DFT results

1. In2N4ScY (P4mm, #99), (001) biaxial strain, ε∥ = +2%, ε⊥ = 0: HISS (remark: without LO-TO splitting) top zone-centre optical mode 659 1/cm